DFT results

Formula	Method	Remark	Neutral-defect formation energy (molybdenum-rich, C from graphite) [eV]	Neutral-defect formation energy (sulfur-rich, C from graphite) [eV]
C on S's site in free-standing monolayer MoS2 (2H) under 2% biaxial compression	DFT-HSE06	a lower bound, as the guest's own compounds aren't counted; not checked against measurements	2.56	4.00